Calculated properties

Within PET-OMat-S (machine-learned potential), As₂Fe₂NbZr (#31) is found to have a G_H of 85.16 GPa, an E_VRH of 221.6 GPa, a max. Γ phonon freq. (computed cell) of 303.7 1/cm, an isotropic Poisson ratio (VRH) of 0.301, a polycrystalline longitudinal elastic wave velocity v_l of 5.969 km/s and an aggregate shear-wave velocity V_S of 3.183 km/s.